Calculated properties

crystal & symmetry & system & functional & result \\
\hline
CMo2Si2Sr & P4/mmm, tetragonal & - & SOGGA11 & electronic DOS in a window of about ±0.2 eV centered on the Fermi energy 0.506 states/eV per atom; G_Hill 91.80 GPa; E_Hill 221.8 GPa; C11 324.8 GPa; C12 79.34 GPa; C13 52.22 GPa \\
HfNV2 & P4/nmm, tetragonal & - & DFT (r2SCAN) & electronic DOS in a window of about ±0.2 eV centered on the Fermi energy 0.820 states/eV per atom \\
HfOTi & P3m1, trigonal & on the lattice of HfZrO & DFT-PBEsol & electronic DOS in a window of about ±0.2 eV centered on the Fermi energy 0.390 states/eV per atom; ⟨v_F⟩ 3.901 10⁵ m/s \\
ordered W0.5Mo0.5Pt & P4/mmm, tetragonal & - & SCAN & electronic DOS in a window of about ±0.2 eV centered on the Fermi energy 0.694 states/eV per atom; ⟨v_F⟩ 4.766 10⁵ m/s \\
Hf4N2SZn & P-6m2, hexagonal & - & DFT-PBEsol & electronic DOS in a window of about ±0.2 eV centered on the Fermi energy 0.284 states/eV per atom; G_Hill 103.9 GPa; E_Hill 260.2 GPa; C11 302.8 GPa; C12 121.3 GPa; C13 111.9 GPa \\
CaIrRh & Imma, orthorhombic & - & DFT-PBEsol & electronic DOS in a window of about ±0.2 eV centered on the Fermi energy 0.950 states/eV per atom; G_Hill 65.60 GPa; E_Hill 173.5 GPa; direction-averaged Drude plasma frequency 4.066 eV; orientationally averaged ρλ figure of merit 12.56 10⁻¹⁶ Ω m²; Hill-averaged Poisson ratio 0.323 \\
C5NbSi3Ti & P3m1, trigonal & - & PBEsol+SOC & electronic DOS in a window of about ±0.2 eV centered on the Fermi energy 0.418 states/eV per atom \\
Cu4MgTi & F-43m, cubic & - & DFT (LDA) & electronic DOS in a window of about ±0.2 eV centered on the Fermi energy 0.588 states/eV per atom \\